Computed values

ωB97X-D3(BJ) run on gas-phase ligand exchange GaF3 + Si(CH3)3(N(CH3)2) → Ga(N(CH3)2)F2 + SiF(CH3)3 finished: Ga-N distance (new bond in the first product) = 1.79 Å, Ga-N Mayer bond order (new bond in the first product) = 1.23, Hirshfeld charge on the Ga in the first product = 0.70 e, Si-F distance (new bond in the second product) = 1.62 Å, Si-F Mayer bond order (new bond in the second product) = 1.07, Hirshfeld charge on the Si in the second product = 0.45 e
DFT-r2SCAN run on amorphous 4:2:3 indium-gallium-zinc oxide, O atom (bonded to 1 In and 4 Zn; to 1 In and 3 Zn without the defect; 2.89 Å from the defect) at interstitial H (charge -1; as H on metal; nearest metals Zn at 1.6 Å, In at 2.0 Å, Zn at 2.7 Å, Zn at 2.8 Å and Zn at 3.1 Å) (remark: such values missed their lab check; a learned potential made the glass; usually not the lowest form at this charge; includes a lasting rearrangement of the glass) finished: quadrupole coupling C_Q of ¹⁷O = 1.00 MHz, field-gradient asymmetry η = 0.89
r2SCAN+rVV10 run on rock salt AlN with In on 4.17% of the cation sites and Y on 4.17% of the cation sites, stress-free, one quasi-random Al44In2Y2N48 cell (remark: not checked against measurements) finished: lattice constant a = 4.116 Å
DFT-HSE06 run on amorphous In3GaZn2O8 with an amorphous Al2O3 overlayer, O atom (bonded to 1 H at 0.97 Å and 3 Al at 1.91 to 1.99 Å; bonded to the added H; 4.6 Å into the amorphous Al2O3 from the interface) at interstitial H (charge +1; 3.6 Å into the amorphous Al2O3 from the interface) in a stack (remark: one small model of the interface; includes a wider rearrangement of the stack) finished: intrinsic-atomic-orbital (IAO) charge of O (ground state) = -0.73 e
transition-state theory on rev-vdW-DF2 on r2SCAN+rVV10 geometries run on glassy GeSe2, one HF molecule (remark: not checked against measurements; a learned potential made the glass; may hold only below about 10^4 Pa; uncertain by an order of magnitude or more; a real film may be far more permeable; in some cells a lower path may be missing, or what the saddle joins is unconfirmed, or the top is approximate, as no saddle converged) finished: log10 of the permeability in mol/(m s Pa) (dilute gas, 25 °C, median over 5 cells) = -15.9
DFT-r2SCAN run on ruthenium substituting for cobalt at the coincidence interface between Si-terminated CoSi2(111) and N-terminated WC-type TaN(0001), area per solute 0.86 nm², supercell with 7:12 surface cells, rotation angle 10.9°, in-plane strains in TaN of -2.2% and -2.2% (remark: not checked against measurements; an idealized interface, with no sites tried inside the TaN; a lower structure may exist; the clean interface may be only metastable; the conductor would break within itself first; the fracture surfaces are metastable) finished: free-surface segregation energy from a substitutional site in bulk CoSi2 (negative if bound) (solute on the CoSi2 fracture surface) = -0.54 eV
DFT-PBEsol run on Mg- and Ta-codoped o-HfO2 (Pca2₁), Mg at 3.12% and Ta at 6.25% of the cation sublattice, zero external stress, random alloy modelled by one Hf29Ta2MgO64 SQS finished: mean static permittivity (at fixed strain) = 22.8, static permittivity along the long axis a (at fixed strain) = 20.4, static permittivity along b (at fixed strain) = 25.3, static permittivity along the polar axis c (at fixed strain) = 22.7
rev-vdW-DF2 run on CH3 adsorbed on Mo(321) already carrying 1.2 C6H6 adsorbates per square nanometre, A = 1.67 nm² finished: shortest bond from adsorbate C to surface Mo = 2.23 Å, longest C-H bond length within the adsorbate = 1.13 Å
DFT-r2SCAN run on cubic CdSe (space group F-43m, no. 216), (111)[1-10] shear loading, all other σij = 0 finished: strain normal to the plane (at 38.5% shear strain) = -3.4 %
HSE06 ΔSCF on r2SCAN+rVV10 geometries run on 4H-SiC(0001) surface with one OH bonded to each topmost Si atom, N atom (bonded to 2 C and Zr; accepting an H bond from O; one of 4 alike) of intact adsorbed Zr(NMe2)4, coverage 1.02 × 10¹⁴ cm⁻² (remark: its lab check passed, but had no case like this; an idealized termination; at best metastable, as a reacted form is lower) finished: core-level N 1s binding energy (from the vacuum level of the adsorbate-free surface, calibrated to one measured line) = 402.69 eV
r2SCAN+rVV10 run on α-cristobalite SiO2(101) with 2.4 OSiMe3 and 2.4 OH per nm², Si atom (in a molecule with no bond to the surface; bonded to 4 O) of intact adsorbed Si(OEt)4, coverage 0.61 per nm² (remark: one of several forms of this termination) finished: shortest bond length Si-O = 1.62 Å, longest bond length Si-O = 1.63 Å, height above the adsorbate-free surface's top heavy atom = 0.6 Å
ωB97M-V/C-PCM//B3LYP-D4 run on the aqueous cleavage of the Ta-O bond of TaO(OH)2-OTaO(OH)2 (a cluster model of Ta2O5) by acid hydrolysis with H3O⁺, 4 further explicit waters, etchant at 1 mol/L, hydrolysis (remark: this method missed its lab check; includes the metal's uptake of water; the metal may hold too few waters; forms with a further bridge, which can be much lower, were left out) finished: Gibbs energy of the reactant complex relative to the separated reactants (25 °C) = -168.9 kJ/mol, Gibbs energy of the transition state relative to the separated reactants (Ta-O breaks, 25 °C) = -82.8 kJ/mol, Gibbs energy of the product complex relative to the separated reactants (25 °C) = -124.9 kJ/mol
r2SCAN with semicore states run on a-InGaZnO4 (cooling rate 3 K/ps), Ga atom (bonded to 4 O at 1.81 to 1.93 Å), quenched structure 6, no defects (remark: such values missed their lab check; a learned potential made the glass) finished: quadrupole coupling C_Q of ⁷¹Ga = -24.2 MHz
harmonic transition-state theory on rev-vdW-DF2 run on loss of one H atom from adsorbed H2O2 to the Pt(111) surface, leaving OOH* and H* (remark: this method missed its lab check on barriers) finished: log10 of the forward rate constant in s⁻¹ (200 °C) = 7.6, log10 of the forward rate constant in s⁻¹ (300 °C) = 8.3, log10 of the forward rate constant in s⁻¹ (400 °C) = 8.9, log10 of the backward rate constant in s⁻¹ (300 °C, per site at unit coverages) = 9.5, log10 of the reaction probability per collision from the gas (300 °C) = -3.0
LAK on r2SCAN geometries run on amorphous 1:1:4 indium-gallium-zinc oxide, Zn atom (bonded to 4 O at 1.90 to 2.15 Å), quenched structure 6, no defects (remark: such values missed their lab check; a learned potential made the glass) finished: quadrupole coupling C_Q of ⁶⁷Zn = -30.5 MHz
DFT-r2SCAN run on a-Ga-Zn-O (cation ratio Ga:Zn = 1:2), Ga atom (bonded to 4 O; 2.17 Å from the defect) at an O vacancy (charge +2; the missing O was bonded to 1 Ga and 2 Zn; nearest metals Zn at 1.9 Å, Ga at 2.2 Å, Zn at 2.6 Å, Ga at 3.2 Å and Ga at 3.9 Å) (remark: such values missed their lab check; a learned potential made the glass; includes a lasting rearrangement of the glass) finished: quadrupole coupling C_Q of ⁷¹Ga = 21.9 MHz, field-gradient asymmetry η = 0.53
DFT-r2SCAN run on monoclinic ZrO2, nearest-neighbor Ti_Zr–F_i pair, defect charge of -1 (remark: such values missed their lab check, which had only other elements) finished: initial-state Zr 3d binding-energy shift from the perfect crystal (one atom 2.2 Å from the defect's centre) = 0.22 eV, initial-state Zr 3d binding-energy shift from the perfect crystal (one atom 2.4 Å from the defect's centre) = 0.01 eV, initial-state Zr 3d binding-energy shift from the perfect crystal (one atom 3.8 Å from the defect's centre) = -0.08 eV
PBE0-D3(BJ)//ωB97X-D3(BJ) run on gas-phase silylation NiCp(NO) + SiH4 → Ni(SiH3)(NO) + CpH (remark: not checked against measurements; the saddle lies below the separated products; spin-contaminated) finished: activation enthalpy at 298 K (from separated reactants, singlet path) = 149.3 kJ/mol
DFT-r2SCAN run on amorphous 4:1:1 indium-gallium-zinc oxide, In atom (bonded to 5 O; to 6 O without the defect; 2.67 Å from the defect) at an O vacancy with one H 3.6 Å away (charge -1; as H on metal; the missing O was bonded to 2 In, 1 Ga and 1 Zn; the metals nearest to the vacant site are Zn at 1.8 Å, In at 1.8 Å, Zn at 2.5 Å, In at 2.7 Å and In at 3.5 Å) (remark: such values missed their lab check, which had only other elements; a learned potential made the glass; it may ionize in a larger cell; metals trap two of the electrons, and in HSE06 such forms are almost never as stable as charge +1) finished: quadrupole coupling C_Q of ¹¹⁵In = 205 MHz, field-gradient asymmetry η = 0.07
DD-RSH-CAM run on cubic ordered In0.25Al0.75P (space group P-43m, no. 215), point defect H_P, atomically ordered alloy finished: distance from the H atom to its nearest neighbour, Al (charge -2) = 1.59 Å, displacement of the H atom from the lattice site (charge -2) = 1.08 Å
DFT-r2SCAN run on Ru on the W site at the (103)[010] symmetric tilt grain boundary in C11b WSi2, on an W site in the boundary plane, one solute per 1.00 nm² (remark: not checked against measurements) finished: segregation energy from a substitutional site in bulk WSi2 (negative if bound) = -0.12 eV
DFT-r2SCAN run on H interstitial near the SiO2–Si(001) interface, 0.5 Å into Si, measured from interface 1, 2 Si bonds (q = +1), 1 Si bonds (q = -1) (remark: one site in one model; its depth differs with its charge; the same calculation in HSE06 missed its lab check) finished: transition level above valence band of Si (+1/0) = 0.50 eV, transition level above valence band of Si (0/-1) = 0.66 eV
DFT-r2SCAN run on In2O3 (Ia-3) with Te on 3.12% of the In sites (9.5×10²⁰ cm⁻³), periodic array of neutral dopants, site beside 6 O, at the undoped r2SCAN lattice, site symmetry 3, no spin-orbit coupling (remark: not checked against measurements; another form is close in energy, and other methods may prefer it) finished: Fermi level above the conduction band edge = 0.868 eV
HSE06 on r2SCAN geometries run on non-crystalline In2O3, O atom (bonded to 4 In; 3.64 Å from the defect) at interstitial H (charge -1; as a hydroxyl; nearest metals In at 2.4 Å, In at 2.5 Å, In at 2.7 Å, In at 2.9 Å and In at 2.9 Å) (remark: such values missed their lab check; a learned potential made the glass; it may ionize in a larger cell; metals trap two of the electrons, and in HSE06 such forms are almost never as stable as charge +1; includes a lasting rearrangement of the glass) finished: quadrupole coupling C_Q of ¹⁷O = 1.40 MHz
DFT-r2SCAN run on a-In-Ga-O (cation ratio In:Ga = 1:2), H atom (of a hydroxyl; nearest O at 0.975 and 2.26 Å; its O has Ga at 1.88 Å (which has 4 O), In at 2.21 Å (5 O)) at interstitial H (charge -1; as a hydroxyl; nearest metals Ga at 2.4 Å, Ga at 2.5 Å, Ga at 2.8 Å, In at 2.9 Å and In at 3.2 Å) (remark: such values missed their lab check, which had only other elements; a learned potential made the glass; metals trap two of the electrons, and in HSE06 such forms are almost never as stable as charge +1; includes a lasting rearrangement of the glass) finished: quadrupole coupling C_Q of ²H = 0.266 MHz, field-gradient asymmetry η = 0.07
r2SCAN+rVV10 run on amorphous HfO2 with a surface fluorine density of 6.7 nm⁻², surface Hf atom (bonded to 3 O and 4 F, and to N of the adsorbate; 2.6 Å below the adsorbate-free surface's top heavy atom) beside intact adsorbed SiMe3(NHSiMe3), coverage 0.84 × 10¹⁴ cm⁻² (remark: one small patch, and a learned potential made the glass; the surface is metastable, as it has a lower form) finished: shortest bond length Hf-O = 2.02 Å, longest bond length Hf-O = 2.06 Å, shortest bond length Hf-F = 2.21 Å, longest bond length Hf-F = 2.53 Å, bond length Hf-N (to the adsorbate) = 2.42 Å
r2SCAN ΔSCF on r2SCAN+rVV10 geometries run on structurally distorted (100)-oriented cubic TaN with a bare surface, surface Ta atom (bonded to 5 N, and to F of the adsorbate; 0.5 Å below the adsorbate-free surface's top heavy atom; one of 2 alike) beside reacted CF2 (split into C (on N and Ta) and 2 × F (on Ta)), coverage 0.65 × 10¹⁴ cm⁻² (remark: its lab check passed, but had no case like this; the thin slab distorts; the surface is metastable, as it has a lower form; the slab is probably too thin, so it may be 0.4 eV off; its calibration, in a metal, may not carry over; other products may be lower) finished: core-level Ta 4f7/2 binding energy (from the Fermi level, calibrated to one measured line) = 24.35 eV
DFT-HSE06 run on Si vacancy near the interface of SiO2 on the polar faces of 4H-SiC (model 3), depth 3.2 Å in 4H-SiC from interface 1, Si-face (0001) 4H-SiC/SiO2, 4-fold C-coordinated site (remark: one site in one model; one charge is only metastable; this method missed its lab check) finished: vertical level above valence band of 4H-SiC (charge -3 to -4) = 3.69 eV, relaxation energy after the vertical transition (charge -3 to -4) = 0.39 eV, vertical level above valence band of 4H-SiC (charge -4 to -3) = 2.94 eV, relaxation energy after the vertical transition (charge -4 to -3) = 0.36 eV, mass-weighted displacement ΔQ between the charge states (-3/-4) = 0.9 amu^½ Å
HSE06-D3(BJ)//r2SCAN+rVV10 run on Si(100)(2×1) with two Cl atoms per dimer (one on each Si), etch step (*Si)2SnCl2 + Cl2(g) → (*Si)SnCl3 + *SiCl (Cl2 breaking the Sn-Si back bond; once the site has reacted with 1 Cl2; Sn in place of the reacting Si atom), in-plane cell area of 1.18 nm² (remark: not checked against measurements; includes the strain of a crowded layer) finished: adsorption energy before reaction (negative if bound) = -0.24 eV
DD-PBE0 on HSE06 geometries run on rutile TiO2 (space group P42/mnm), Rh on Ti's site, charge +1, spin 1, about Cs symmetry, nucleus: O with 3 Ti at 1.93 to 1.97 Å, 4.02 Å from the atom with the most spin, mean of 4 alike finished: isotropic ¹⁷O hyperfine coupling a = -0.69 MHz, axial ¹⁷O hyperfine coupling b (A∥ = a + 2b) = -0.90 MHz, quadrupole coupling eQVzz/h of ¹⁷O = 1.46 MHz, net spin on the atom (in its Voronoi cell) = 0.009 electrons
DFT-r2SCAN run on GaAs, nearest-neighbor Sn_Ga–V_As pair, charge 0, atom: Sn with 3 As at 2.68 to 2.72 Å, part of the defect (remark: the vacancy's electrons may be shared out unevenly) finished: Bader charge of Sn (ground state) = 0.53 e
PBE0-D3(BJ)/SMD//B3LYP-D4 run on the aqueous cleavage of the Ge-Ge bond of Ge(GeH3)2(OH)-GeH3 (a cluster model of germanium) by HF with H3O⁺, 3 further explicit waters, etchant at 1 mol/L, its parts already together, associative path (remark: this method missed its lab check; ωB97M-V's barriers for Ge and SiGe are far above those from measured etch rates) finished: Gibbs energy barrier at 25 °C (largest rise from the reactants or any minimum reached first) = 150.4 kJ/mol, log10 of the Eyring rate per bond in s⁻¹ (25 °C, 1 mol/L of preassociated etchant) = -13.6